First-principles data

Cd$_{6}$HgS$_{7}$ (R3m, #160) by PET-OMAD-S+D3(BJ) (machine-learned potential) → K$_{0}$ 65 GPa